Calculated properties

| formula | system | theory | remark | result |
|---|---|---|---|---|
| hydroxylated α-Al2O3(0001) surface bearing 15.3 bridging OH per nm² | reaction O-H* + Sn(iPr)(NMe2)3 → O-Sn(iPr)(NMe2)2* + HNMe2 (first ligand exchange), computational cell spanning 1.37 nm^2 | r²SCAN+rVV10 | the saddle may be that of another motion | zero-point energy correction to the activation barrier from the adsorbed state 0.01 eV; ΔZPE‡ relative to the separated reactants 0.01 eV |
| SiO2(0001) (α-quartz, 9.7 geminal SiOH/nm²) | etch step (*O)2SiCl2 + HCl(g) + H2O(g) → (*O)SiCl3 + *OH + H2O(g) (HCl breaking the Si-O back bond, with H2O as the proton's relay), lateral cell size: 1.44 nm² | r²SCAN+rVV10 | a proton is already shared or passed in the adsorbed state | ZPE correction to the activation energy from the adsorbed state 0.02 eV; E_coads(with ZPE) − E_coads(without ZPE) for both molecules before reaction 0.14 eV |
| GaN(0001) with 75% of the surface Ga atoms terminated by OH and 25% by H2O | etch step *Ga + *OH + HF(g) + NH3(g) → *Ga-F + H2O(g) + NH3(g) (HF turning OH into H2O, with NH3 as the proton's relay), in-plane supercell area: 1.05 nm2 | r²SCAN+rVV10 | the polar slab has an unscreened field; the saddle covers only a later part of the step; the saddle may be that of another motion; the surface is metastable, as it has a lower form | zero-point correction to the activation barrier (from an intermediate) -0.07 eV; ZPE(TS) − ZPE(separated reactants) 0.27 eV |
| monoclinic-phase ZrO2(-111) after fluorination, 18.0 F·nm⁻² | etch step *ZrF4 + HCl(g) → *ZrF4-Cl + H (on 1 O), where Cl is shared with Zr (HCl splitting its H-Cl bond), one Zr whose initial neighbour distances are O 1.97, O 1.99, O 2.24, F 2.02, F 2.07, F 2.16, F 2.36 Å, in a 1.33 nm² cell | r²SCAN+rVV10 | the saddle may be that of another motion; the surface is metastable, as it has a lower form | ZPE correction to the activation energy from the adsorbed state 0.09 eV; ZPE correction to E_TS (referenced to the separated reactants) 0.15 eV |
| clean (110) surface of InP | etch step SF4(g) → 2 F (each on 1 In) + SF2 (on 1 P) (SF4 breaking its S-F bond), in-plane supercell area: 1.47 nm2 | r²SCAN+rVV10 | the saddle may be that of another motion | ΔZPE from the path's initial state to the transition state -0.02 eV; ZPE(TS) − ZPE(separated reactants) -0.02 eV |
| otherwise H-covered Si(110) | reaction SnH3* + H* → SnH2* + H2(g) (elimination from an adsorbed fragment; the group's H leaves with the other site's H) at two bonded surface atoms (Si-SnH3 and Si-H), 1.25 nm² cell | r²SCAN+rVV10 | - | zero-point vibrational energy correction to the activation barrier -0.07 eV |
| Ge(100)-2×1 with the dangling bond of every dimer atom saturated by one H | etch step (*Ge)2(*GeH)GeCl + HF(g) → (*Ge)2GeClF + *GeH2 (HF breaking the Ge-Ge dimer bond), lateral cell size: 1.28 nm² | r²SCAN+rVV10 | - | ZPE correction to the activation energy from the adsorbed state -0.08 eV; ZPE correction to E_TS (referenced to the separated reactants) -0.02 eV; ΔZPE_ads (before reaction) 0.06 eV; ZPE correction to the reaction energy (separated reactants → product) 0.01 eV |
| F-terminated Si0.5Ge0.5(100)-(2×1) surface with one F per dimer atom | etch step F2(g) → F (on a further Ge) + F (on its neighbour Si and the site's own Ge), with the surface's Si-Ge (the named bond) parted (the first reaction of F2 near the Ge-Si back bond of (*Si)2(*SiF)GeF), near the site: one Si atom starts bonded to Si at 2.35, Ge at 2.39, Ge at 2.40, Ge at 2.40 Å, 1.22 nm² cell | r²SCAN+rVV10 | one random arrangement of the alloy | zero-point correction to the activation barrier from the adsorbed state -0.02 eV; ZPE(TS) − ZPE(separated reactants) 0.00 eV; zero-point vibrational energy correction to the adsorption energy before reaction 0.02 eV; zero-point energy correction to the reaction energy, from separated reactants to product 0.04 eV |